Calculated properties

A 2D sheet of InGa₂Se₃ (space group No. 8) (2 layers) was studied in r2SCAN+D3(BJ) (remark: doubtful), where its E_vac − E_VBM equals 5.63 eV.
Within DFT-PBE, a (110) film of CsCl (about 8 Å thick, with Tl for the outermost Cs) is found to have an E_vac − E_VBM of 6.04 eV.
Within PBE+D3, a sheet of BiSbSeTe2 (space group R3m) (1 layer) (remark: doubtful) is found to have an E_vac − E_VBM of 5.02 eV.
The (112̄0) facet of Sn₂GeSeTe₂ (space group No. 156) (6.5 Å film) was studied in DFT-PBEsol, where its E_vac − E_VBM equals 4.71 eV.
Within DFT-PBE, a thin (100)-oriented layer of GaAlO₃ (about 12 Å thick (on the ordered crystal's own axes), with Sc for the outermost Al) is found to have an E_vac − E_VBM of 6.53 eV.
Within HSE06@PBE, the (112̄0) facet of InGaPAs (space group No. 156) (6.2 Å film) is found to have an E_vac − E_VBM of 5.77 eV.
A sheet of Sn2SSe3 was studied in HSE03 (remark: doubtful), where its E_vac − E_VBM equals 6.60 eV.
The (100) facet of orthorhombic zinc germanium nitride (10.9 Å film) was studied in revPBE+D3(BJ), where its E_vac − E_VBM equals 5.37 eV.
A thin (0001)-oriented layer of aluminum oxide (Al₂O₃) (about 9 Å thick, with Sc for the outermost Al) was studied in DFT-PBEsol, where its E_vac − E_VBM equals 2.97 eV.
A (10-10) film of MgTe (about 7 Å thick) was studied in PBE+D3(BJ), where its E_vac − E_VBM equals 5.79 eV.
The (110) facet of β-lutetium pyrosilicate (5.3 Å film) was studied in DFT (r2SCAN), where its E_vac − E_VBM equals 6.73 eV.
Within PBE+D3, the (010) surface of SiO2 (space group Cc) (13.1 Å film) is found to have an E_vac − E_VBM of 6.48 eV. In experiments on SiO2 (amorphous), the ionisation energy is 9.4 eV.
Within DFT (r2SCAN), the (100) facet of lautite (CuAsS) (space group No. 62) (16.8 Å film) is found to have an E_vac − E_VBM of 4.31 eV.
Within DFT (r2SCAN), the (111) surface of antifluorite Li2Se (space group Fm-3m) (6.9 Å film) is found to have an E_vac − E_VBM of 4.87 eV.
Within DFT-PBE, the (11-20) surface of RbLaO2 (space group R-3m) (5.6 Å film) is found to have an E_vac − E_VBM of 2.79 eV.
The (100) surface of SnSi2 (space group I-4m2) (8.3 Å film, hydrogen-capped) was studied in SCAN, where its E_vac − E_VBM equals 4.69 eV.
The (112̄0) facet of InAlAsSb (space group No. 160) (6.6 Å film) was studied in hybrid DFT (HSE06), where its E_vac − E_VBM equals 5.35 eV.
Within PBE+D3(BJ), the (010) surface of GeSiO4 (space group Cmmm) (15.3 Å film) is found to have an E_vac − E_VBM of 7.65 eV.
Within vdW-DF-C09, the (010) facet of In₂GaP₂As (space group No. 44) (18.4 Å film) is found to have an E_vac − E_VBM of 4.87 eV.
Within hybrid DFT (HSE06), the (11-20) surface of CdHgSSe (space group R3m) (4.3 Å film) is found to have an E_vac − E_VBM of 6.25 eV.
A sheet of 3R-MoSe2 (space group R3m) (1 layer) was studied in PBE+D3(BJ), where its E_vac − E_VBM equals 5.28 eV.
Within hybrid DFT (HSE06), the (001) facet of rocksalt tin(II) telluride (6.3 Å film) is found to have an E_vac − E_VBM of 4.05 eV.
A (11-20) film of In2GaAs3 (about 11 Å thick ({110} on the underlying cubic axes), with N for the outermost As) was studied in HSE06@PBE, where its E_vac − E_VBM equals 5.15 eV.
The (110) facet of zincblende magnesium selenide (8.4 Å film) was studied in PBE+D3(BJ), where its E_vac − E_VBM equals 6.26 eV.
The (101̄0) facet of Al₆As₅P (space group No. 157) (18.1 Å film) was studied in WC, where its E_vac − E_VBM equals 5.24 eV.
Within DFT (LDA), the (101̄0) facet of wurtzite boron phosphide (space group No. 186) (8.3 Å film) is found to have an E_vac − E_VBM of 5.31 eV.
Within PW91, the (11-20) surface of wurtzite GaAs (space group P63mc) (10.0 Å film) is found to have an E_vac − E_VBM of 5.15 eV. Experiment gives GaAs (F-43m) an ionisation energy of 5.47 eV (vacuum-cleaved surface).
Within DFT (r2SCAN), the (110) facet of beta-manganese pyrovanadate (5.1 Å film) is found to have an E_vac − E_VBM of 6.48 eV. In the lab, Mn2V2O7 (phase not stated) shows an ionisation energy of 5.5 eV (film, n-type, undoped, UPS).
Within HSEsol, the (100) surface of Cd2ZnS3 (space group I-4m2) (8.1 Å film) is found to have an E_vac − E_VBM of 6.67 eV.
The (100) facet of ordered Cd₀.₂Zn₀.₈Se (space group No. 119) (4.0 Å film) was studied in DFT (LDA), where its E_vac − E_VBM equals 5.78 eV.
The (11-20) surface of InAl2N2As (space group P3m1) (5.2 Å film) was studied in r2SCAN+D3(BJ), where its E_vac − E_VBM equals 4.97 eV.
Within r2SCAN+D3(BJ), a 2D sheet of BiSb₃Se₃Te₃ (space group No. 6) (3 layers) (remark: doubtful) is found to have an E_vac − E_VBM of 4.41 eV.